First-principles data

[vdW-DF2] HCHO(ads) on clean Ru(0001), coverage 0.99 per nm², intact: shortest C_ads–Ru_surf bond distance = 2.19 Å